Q: What does r²SCAN+rVV10 with HSE06 band edges give for I-42d CuGaS2(101) on P21/c Sr2B2O5(100)?
A: The valence band lineup (film measured from the substrate) is 2.57 eV and the conduction band lineup (film measured from the substrate) is -1.42 eV.

Task: estimate the r²SCAN+rVV10 with HSE06 band edges result for the SrCN2(01-12) [R-3m]/MgBr2(0001) [P-3m1] interface.
Answer: valence band lineup (film measured from the substrate) 2.72 eV and conduction band lineup (film measured from the substrate) 1.67 eV